Q: What does HSE06-D3//r2SCAN+rVV10 give for CH3(ads) on freestanding ML-MoS2 (not dissociated, surface concentration 0.72E14 cm-2) (remark: not checked against measurements; the gap nearly closes, so it's sensitive to the cell and method)?
A: The ΔE_ads (negative means binding) is -0.57 eV.

Q: What does RPBE-D3//r2SCAN+rVV10 give for MgCp2 adsorbed on a free monolayer of WSe2 (not dissociated, surface concentration 0.66E14 cm-2) (remark: not checked against measurements)?
A: The ΔE_ads (negative means binding) is -0.51 eV.

Task: estimate the r2SCAN+rVV10 result for Si(nPr)Cl3 adsorbed on Ru(0001), with a full layer of H in fcc hollows (not dissociated, surface concentration 0.99E14 cm-2) (remark: not checked against measurements).
Answer: ΔE_ads (negative means binding) -0.63 eV

Q: What does RPBE-D3//r2SCAN+rVV10 give for the TiF4/α-Al2O3(0001) adsorption system, bare surface (not dissociated, surface concentration 0.73E14 cm-2) (remark: not checked against measurements; partly dissociated, with a bond stretched by over 18%)?
A: The ΔE_ads (negative means binding) is -3.60 eV.

Q: What does rev-vdW-DF2 give for H2 adsorbed on the Mo(110) surface precovered with 6.2 × 10^14 Br atoms/cm² (slab cell with a surface area of 1.12 nm²) (remark: this method missed its lab check on clean surfaces)?
A: The binding energy to the surface (negative if bound) is -0.32 eV.

Q: What does r2SCAN+rVV10 give for AsH3 adsorbed on θ-TaN(0001) terminated by a complete layer of NH at the sites of the next N (not dissociated, surface concentration 1.12E14 cm-2) (remark: not checked against measurements; an idealized termination)?
A: The ΔE_ads (negative means binding) is -0.23 eV.

Task: estimate the HSE06-D3//r2SCAN+rVV10 result for acetic acid adsorbed on fluorinated wurtzite ZnO(10-10), with 11.9 F per nm² (not dissociated, surface concentration 0.75E14 cm-2) (remark: not checked against measurements; the surface is metastable, as it has a lower form).
Answer: ΔE_ads (negative means binding) -1.16 eV

Task: estimate the r2SCAN+rVV10 result for SiBr4 adsorbed on bare Ir(111) (coverage 0.98 per nm², intact) (remark: this method missed its lab check; at best metastable, as a reacted form is lower in r2SCAN+rVV10).
Answer: ΔE_ads (negative means binding) -2.03 eV

Q: What does RPBE//rev-vdW-DF2 give for SiBr2 adsorbed on Si-terminated tetragonal WSi2(112) (remark: the same calculation in rev-vdW-DF2 missed its lab check)?
A: The binding energy to the surface (negative if bound) is -1.47 eV and the ΔEf (vs. HBr(g), SiH4(g), H2(g)) is -1.60 eV.

Q: What does ωB97M-V//r2SCAN+rVV10 give for CH4 adsorbate on the (0001) surface of α-quartz SiO2 with a geminal silanol coverage of 9.7 per nm² (not dissociated, surface concentration 0.70E14 cm-2) (remark: the same calculation in r2SCAN+rVV10 missed its lab check)?
A: The ΔE_ads (negative means binding) is -0.15 eV.

Task: estimate the rev-vdW-DF2//r2SCAN+rVV10 result for Hf(NEtMe)4 adsorbed on Si(100)-(2×1), with one OH and one H on each dimer, and every OH on the same side of the row (not dissociated, surface concentration 0.42E14 cm-2) (remark: not checked against measurements; at best metastable, as a reacted form is lower in r2SCAN+rVV10).
Answer: ΔE_ads (negative means binding) -0.94 eV

Q: What does vdW-DF2 give for NH2 on TiN(111) capped by 1 ML O in the N lattice sites of the next layer (not dissociated, surface concentration 1.08E14 cm-2) (remark: not checked against measurements; an idealized termination; a bond of the surface opens)?
A: The ΔE_ads (negative means binding) is -3.37 eV.

Q: What does RPBE//rev-vdW-DF2 give for Ti(N(CH3)2)2Cl2 adsorbed on Si-terminated C54-TiSi2(111) (remark: the same calculation in rev-vdW-DF2 missed its lab check)?
A: The binding energy to the surface (negative if bound) is 0.17 eV and the formation energy (reference states: Ti(s), CH4(g), NH3(g), HCl(g), H2(g)) is 1.21 eV.

Task: estimate the rev-vdW-DF2 result for Al(CH3)3 adsorbed on Al-terminated Al3Ta(110) (remark: this method missed its lab check; some starts fell apart, so it may be short-lived).
Answer: binding energy to the surface (negative if bound) -1.18 eV and E_form (ref. Al(s), CH4(g), H2(g)) 0.83 eV

Task: estimate the optB88-vdW//rev-vdW-DF2 result for RhCp(CO)2 adsorbed on Rh(211) (remark: the same calculation in rev-vdW-DF2 missed its lab check; a bond is so stretched that an adsorbate may be little more than its pieces).
Answer: binding energy to the surface (negative if bound) -4.64 eV and formation energy ΔEf with respect to solid rhodium and gaseous CH4, H2O and H2 5.33 eV

Task: estimate the HSE06-D3//r2SCAN+rVV10 result for BCl3 on the monoclinic HfO2(-111) facet, hydroxylated with 2.3 terminal and 2.3 bridging OH per nm² and carrying 2.3 H2O per nm² (not dissociated, surface concentration 0.76E14 cm-2) (remark: not checked against measurements; partly dissociated, with a bond stretched by over 18%; a bond of the surface opens).
Answer: ΔE_ads (negative means binding) -2.20 eV

Q: What does r2SCAN+rVV10//rev-vdW-DF2 give for HCl adsorbed on Ni/Si-terminated NiSi(010) (axes b < a < c) (remark: the same calculation in rev-vdW-DF2 missed its lab check)?
A: The binding energy to the surface (negative if bound) is -0.28 eV.

Q: What does rev-vdW-DF2//r2SCAN+rVV10 give for adsorbed Si2H6 on β-Si3N4(0001) with surface densities of 6.0 nm⁻² NH2 and 6.0 nm⁻² NH (not dissociated, surface concentration 0.67E14 cm-2) (remark: not checked against measurements)?
A: The ΔE_ads (negative means binding) is -0.26 eV.

Q: What does r2SCAN+rVV10 give for ClF3 adsorbed on bare amorphous InGaZnO4 (coverage 0.86 per nm², intact) (remark: not checked against measurements; partly dissociated, with a bond stretched by over 18%; one small patch, and a learned potential made the glass; at best metastable, as a reacted form is lower in r2SCAN+rVV10)?
A: The ΔE_ads (negative means binding) is -1.30 eV.

Q: What does RPBE//rev-vdW-DF2 give for Al(CH3CH(CH2)CH3)Cl2 adsorbed on Al/Co-terminated CoAl(110) (remark: the same calculation in rev-vdW-DF2 missed its lab check; some starts fell apart, so it may be short-lived)?
A: The binding energy to the surface (negative if bound) is -0.50 eV and the formation energy ΔEf with respect to solid aluminum and gaseous CH4, HCl and H2 is 0.56 eV.

Task: estimate the RPBE-D3//r2SCAN+rVV10 result for PhSH adsorbed on diamond(100)-(2×1), with one H on each dimer atom (coverage 0.99 per nm², intact) (remark: not checked against measurements).
Answer: ΔE_ads (negative means binding) -0.48 eV

Task: estimate the rev-vdW-DF2//r2SCAN+rVV10 result for HfCp2Cl2 adsorbed on hydroxylated monoclinic ZrO2(-111), with 4.5 bridging OH per nm² (not dissociated, surface concentration 0.75E14 cm-2) (remark: not checked against measurements; partly dissociated, with a bond stretched by over 18%; at best metastable, as a reacted form is lower in r2SCAN+rVV10; a bond of the surface opens).
Answer: ΔE_ads (negative means binding) -1.20 eV

Task: estimate the r2SCAN+rVV10//rev-vdW-DF2 result for O2 adsorbed on (112)-oriented, Si-terminated tetragonal MoSi2 after prior adsorption of 12.1 O atoms/nm² (slab cell with a surface area of 1.24 nm²) (remark: the same calculation in rev-vdW-DF2 missed its lab check on clean surfaces; the surface itself rearranges; it may split as it lands; the layer has a lower arrangement that the search missed; may include a further rebuilding of the surface).
Answer: binding energy to the surface (negative if bound) -3.04 eV

Task: estimate the HSE06-D3//r2SCAN+rVV10 result for Hf(NEtMe)4 adsorbed on bare Ge(100), with buckled dimers (p(2×2)) (not dissociated, surface concentration 0.39E14 cm-2) (remark: the same calculation in r2SCAN+rVV10 missed its lab check).
Answer: ΔE_ads (negative means binding) -2.80 eV